Within r2SCAN+rVV10, Al3PSeS2 (space group No. 8) is found to have a ⟨dNN⟩ (P site, 4-fold coordination) of 2.541 Å.